Computed values

| Crystal | Case | Functional | Remark | Total energy relative to the ferroelectric orthorhombic (Pca2_1) film [meV per formula unit] |
|---|---|---|---|---|
| non-polar orthorhombic (Pbcn) HfO2 | clamped to the polar phase's (011) plane at +3% biaxial strain, in its own lowest orientation | DFT-PBEsol | not checked against measurements | 42.9 |